DFT results

| crystal | space group | lab value | functional | remark | E_f [eV/atom] |
|---|---|---|---|---|---|
| cubic W-Cr-Fe compound W₂CrFe | #225 | - | r2SCAN meta-GGA | - | 0.22 |
| B3 CaO | - | CaO (cubic, Fm-3m): formation enthalpy -635.1 kJ/mol (298 K) | HSE06 hybrid DFT | doubtful: it includes the strain energy of another functional's geometry | -2.82 |